Simulation summary

Calculations on an O vacancy near the interface of SiO2 on Si3N4 (0.2 Å into the amorphous Si3N4 from interface 1, at a site bonded to 2 Si) with DFT-HSE06 (remark: one site in one model; the carrier is trapped on other atoms nearby; this method missed its lab check) yield a Fermi level above the amorphous Si3N4 VBM at which charge states 0 and -1 have equal formation energy of 3.44 eV, a separation between the amorphous Si3N4 conduction-band edge and the 0/-1 trap level, EC − Et of 1.00 eV, a Fermi level above the amorphous SiO2 VBM at which charge states 0 and -1 have equal formation energy of 5.86 eV and a separation between the amorphous SiO2 conduction-band edge and the 0/-1 trap level, EC − Et of 1.61 eV.